Simulation summary

With r2SCAN meta-GGA, we obtain for a (001)-oriented surface of tetragonal Zr$_{2}$Be$_{2}$In in P4/mbm a surface energy of 2.15 J/m².
With r²SCAN+rVV10, we obtain for the (20-1) surface of As4S4 in C2/c a surface energy of 0.19 J/m².
With r2SCAN meta-GGA, we obtain for a (122)-oriented surface of orthorhombic La$_{6}$CoPb$_{2}$ in Amm2 a surface energy of 0.72 J/m².
Calculations on a (102)-oriented surface of monoclinic C$_{4}$H$_{4}$N$_{2}$S$_{2}$ in P2$_{1}$/c with r²SCAN+rVV10 yield a surface energy of 0.16 J/m².
With r2SCAN meta-GGA, we obtain for the (30-31) surface of GdNi5 in P6/mmm a surface energy of 2.07 J/m².
With r2SCAN meta-GGA, we obtain for a (011)-oriented surface of orthorhombic Ti$_{13}$Pb$_{3}$ in Pmm2 a surface energy of 1.44 J/m².
Calculations on the (20-1) surface of CaV2O6 in C2/m with r2SCAN meta-GGA yield a surface energy of 0.44 J/m².
With r2SCAN meta-GGA, we obtain for a (001)-oriented surface of monazite-type LaAsO$_{4}$ a surface energy of 0.65 J/m².
With r2SCAN meta-GGA, we obtain for the (112) surface of Hf2Pt3Zn in P4mm a surface energy of 1.86 J/m².
Calculations on a (010)-oriented surface of orthorhombic Ru$_{2}$Si in Pnma with r2SCAN meta-GGA yield a surface energy of 2.39 J/m².
Calculations on a (10$\bar{1}$1)-oriented surface of hexagonal ScNiSn in P$\bar{6}$2c (no spin) with r2SCAN meta-GGA yield a surface energy of 1.36 J/m².
Calculations on a (011)-oriented surface of triclinic Hf$_{7}$SnO$_{16}$ in P1 with r2SCAN meta-GGA yield a surface energy of 1.27 J/m².
Calculations on a (01$\bar{1}$5)-oriented surface of rhombohedral Zr$_{4}$O in R$\bar{3}$ with DFT (PBEsol) yield a surface energy of 2.10 J/m².
With r2SCAN meta-GGA, we obtain for a (302)-oriented surface of orthorhombic BaAg$_{2}$In$_{2}$ in Pnma a surface energy of 0.68 J/m².
With DFT-LDA, we obtain for a (11$\bar{1}$)-oriented surface of monoclinic HfZr$_{2}$O in C2/c a surface energy of 2.20 J/m².
With r2SCAN meta-GGA, we obtain for the (101) surface of Tl24SrHg7Br40 in I-4m2 (remark: perhaps lowered by a distortion) a surface energy of 0.15 J/m².
With r2SCAN meta-GGA, we obtain for a (100)-oriented surface of orthorhombic SrRhPb in Pnma a surface energy of 0.83 J/m².
Calculations on a (110)-oriented surface of cubic Cs$_{3}$TeF in Pm$\bar{3}$m with r²SCAN+rVV10 yield a surface energy of 0.29 J/m².
Calculations on a (113)-oriented surface of orthorhombic La$_{2}$PdCu$_{3}$ in Fmmm with r2SCAN meta-GGA yield a surface energy of 1.12 J/m².
Calculations on a (01$\bar{1}$8)-oriented surface of rhombohedral Nb$_{7}$Rh$_{6}$ in R$\bar{3}$m with r2SCAN meta-GGA yield a surface energy of 2.53 J/m².
Calculations on the (111) surface of η-Nb3Fe3N in Fd-3m with r2SCAN meta-GGA yield a surface energy of 2.39 J/m².
Calculations on a (105)-oriented surface of tetragonal AgCu$_{2}$AsTe$_{4}$ in I$\bar{4}$2m with r²SCAN+rVV10 yield a surface energy of 0.48 J/m².
With r2SCAN meta-GGA, we obtain for the (010) surface of marcasite-type RuSb2 in Pnnm a surface energy of 1.19 J/m².
Calculations on the (012) surface of Ir2Si in Pnma with DFT-LDA yield a surface energy of 2.53 J/m².
With r2SCAN meta-GGA, we obtain for a (331)-oriented surface of half-Heusler TiIrSn a surface energy of 1.48 J/m².
With r2SCAN meta-GGA, we obtain for the (112) surface of Hf2Co2Zn in Immm a surface energy of 2.01 J/m².
With r2SCAN meta-GGA, we obtain for a (010)-oriented surface of triclinic Ca$_{16}$Ge$_{15}$SiO$_{48}$ in P$\bar{1}$ a surface energy of 1.33 J/m².
With r²SCAN+rVV10, we obtain for a (101)-oriented surface of tetragonal LiSiBO$_{4}$ in I$\bar{4}$ (remark: may be polar) a surface energy of 1.41 J/m².
With r2SCAN meta-GGA, we obtain for a (01$\bar{1}$2)-oriented surface of monoclinic Hg$_{8}$Zn$_{7}$TiO$_{16}$ in C2/m a surface energy of 0.37 J/m².
With r²SCAN+rVV10, we obtain for a (201)-oriented surface of cubic BaAuGa in P2$_{1}$3 a surface energy of 0.88 J/m².
With r²SCAN+rVV10, we obtain for the (110) surface of ThOs2SiC in Cmcm a surface energy of 2.45 J/m².
With r2SCAN meta-GGA, we obtain for a (010)-oriented surface of orthorhombic Sc$_{3}$MgPt$_{2}$ in Pmc2$_{1}$ a surface energy of 1.12 J/m².